First-principles data

With PBEsol+DMFT at 600 K, paramagnetic, we obtain for Ni$_2$O$_7$Sr$_4$ (P2$_1$/c) a max. local √⟨m_z²⟩ (DMFT) of 1.36 μB, a largest screened local moment along one axis from paramagnetic DMFT of 0.90 μB and a DMFT band gap in the paramagnetic phase of 0.3 eV.

With PBEsol+DMFT at 600 K, paramagnetic, we obtain for Cu$_2$O$_3$Sr (Cmmm) a max. local √⟨m_z²⟩ (DMFT) of 0.92 μB and a largest screened local moment along one axis from paramagnetic DMFT of 0.79 μB.

Calculations on dinickel orthosilicate (Pnma) with PBEsol+DMFT at 600 K, paramagnetic yield a max. local √⟨m_z²⟩ (DMFT) of 1.92 μB, a largest screened local moment along one axis from paramagnetic DMFT of 1.90 μB and a DMFT band gap in the paramagnetic phase of 5.2 eV.

Calculations on MgO$_{10}$V$_4$ (P$\bar{1}$) with r²SCAN+DMFT at 600 K, paramagnetic yield a max. local √⟨m_z²⟩ (DMFT) of 1.54 μB and a largest screened local moment along one axis from paramagnetic DMFT of 0.96 μB.

With PBEsol+DMFT at 600 K, paramagnetic, we obtain for MgO$_{10}$Ti$_5$ (P2$_1$) a max. local √⟨m_z²⟩ (DMFT) of 1.39 μB, a largest screened local moment along one axis from paramagnetic DMFT of 0.95 μB and a DMFT band gap in the paramagnetic phase of 1.0 eV.

With PBEsol+DMFT at 600 K, paramagnetic, we obtain for cobalt metaborate (Cc) a max. local √⟨m_z²⟩ (DMFT) of 2.90 μB, a largest screened local moment along one axis from paramagnetic DMFT of 2.88 μB and a DMFT band gap in the paramagnetic phase of 4.7 eV.

With PBEsol+DMFT at 600 K, paramagnetic, we obtain for Fe$_4$MgO$_5$ (C222$_1$) a max. local √⟨m_z²⟩ (DMFT) of 3.87 μB, a largest screened local moment along one axis from paramagnetic DMFT of 3.85 μB and a DMFT band gap in the paramagnetic phase of 1.7 eV.